Calculated properties

LDA predicts that CaCdPH [P6$_{3}$mc, no. 186] has an electron effective mass of 0.44 electron masses. r2SCAN predicts that Na$_{2}$H$_{4}$InO$_{4}$Br [P4/nmm, no. 129] (constrained to the Na$_{2}$H$_{4}$InO$_{4}$Cl lattice) has an electron effective mass of 0.42 electron masses.